DFT results

Sc2W3Si4 (space group No. 14) by r²SCAN => real permittivity ε′ at 633 nm 2.6, imaginary part of the dielectric constant at a wavelength of 633 nm 21
SrCaMnS3 (space group No. 62) by r²SCAN => Mn 3d electron count per atom (filled states) 5.4, band center ε_3d − E_VBM of occupied Mn states -2.32 eV, S 3p electron count per atom (filled states) 5.3, band center ε_3p − E_VBM of occupied S states -2.25 eV